Computed values

- AlV3O9 (C2/c): r2SCAN+rVV10 net moment 0.0 μB/atom
- chalcopyrite CdGeP2 (I-42d): HSE06 net moment 0.0 μB/atom
- γ-Sr₂GeSe₄: r²SCAN net moment 0.0 μB/atom
- Tb5SnTe5 (Cm): r2SCAN+rVV10 (remark: 4f moments left out) net moment 0.0 μB/atom
- tetragonal Zr₅AlSn₂ (I4/mcm): PBEsol net moment 0.0 μB/atom
- CuAu-type silver indium sulfide: HSE06 net moment 0.0 μB/atom
- HgSO4 (Pmn21): r2SCAN+D4 net moment 0.0 μB/atom
- orthorhombic HoPtGa (Pnma): r²SCAN (remark: 4f moments left out) net moment 0.0 μB/atom
- tetragonal BaAu₂O₄ (I4₁/a): HSE06 net moment 0.0 μB/atom
- ErSiO (R-3m): HSE06 (remark: 4f moments left out) net moment 0.0 μB/atom
- orthorhombic Rb₂AgTaS₄ (Fddd): HSEsol net moment 0.0 μB/atom
- ilmenite cadmium titanate (R3̄): r2SCANh net moment 0.0 μB/atom